Calculated properties

At the r²SCAN level, Pd₂Ga₃ [P3̄m1] shows an a-axis lattice constant of 4.244 angstrom, a unit-cell edge length c of 5.194 angstrom, a volumetric mass density of 8.650 g/cm3 and an average nearest-neighbor distance of 2.536 angstrom.
At the GGA-PBEsol level, chalcopyrite CuInSe₂ [I4̄2d] shows an E_f of -0.41 eV per atom. Experimentally, CuInSe2 (I-42d) has a formation enthalpy of -200 kJ/mol.
According to HSE06, La₃Zn₃SiGe₂ [R32] has an E_f of -0.76 eV per atom.
At the MS2 level, HgMgSe₂ [Pmc2₁] (+2.4% isotropic strain within the (001) plane) shows a strain energy per atom of 7.774 meV/atom and a direction-averaged in-plane stress σip (positive for tension) of 1.871 GPa.
At the GGA-PBEsol level, CuCdGaS₃ [Cm] (+1.5% isotropic strain within the (001) plane) shows a strain energy per atom of 2.686 meV/atom and a direction-averaged in-plane stress σip (positive for tension) of 1.408 GPa.
According to LDA, BaPdAgGa [R3m] has a density of states within about 0.2 eV of the Fermi energy of 0.574 states/eV per atom and an average band velocity magnitude at EF of 5.346 10⁵ m/s.
At the r2SCAN+rVV10 level, Y₂InAl [Amm2] shows a density of states within about 0.2 eV of the Fermi energy of 0.816 states/eV per atom.
At the PET-OMAD-S (machine-learned potential) level, Pd₃Si₂ [P3̄m1] shows an atomic volume of 14.8 Å³ per atom.
According to r2SCAN+D3(BJ), Bi₂OS₂ [P4/nmm] (+3% isotropic strain within the (001) plane) has a strain energy per atom of 22.09 meV/atom and a direction-averaged in-plane stress σip (positive for tension) of 5.208 GPa.
According to optPBE-vdW, NaAuBaTe₂ [P2/c] has a polycrystalline transverse sound velocity of 1.181 km/s and a Debye temperature from elastic constants of 119.2 K.
At the PET-OMAD-S (machine-learned potential) level, NbNi3 [Pmmn] (+2% uniaxial strain along [010], other dimensions held) shows a strain energy per atom of 4.850 meV/atom and a longitudinal stress in uniaxial tension (+) or compression (−) of 6.420 GPa.
At the HSE06 level, WMnCrAl [F4̄3m] shows a magnetization M of 1.39 μB per atom.
At the MACE-MPA-0 (machine-learned potential) level, MgTiAu₂Si₂ [P6̄m2] shows an atomic volume of 16.9 Å³ per atom.
According to r²SCAN, WVS₂Se₂ [P6̄m2] has a maximum site-projected spin moment of 1.042 μ_B.
At the HISS level, Hf₄NbVC₆ [C2/m] shows a calculated bandgap of 0.00 eV.
At the r²SCAN level, BaCu₂GeSe₄ [I222] (-0.75% isotropic strain within the (001) plane) shows a strain energy per atom of 0.656 meV/atom and a direction-averaged in-plane stress σip (positive for tension) of -0.538 GPa.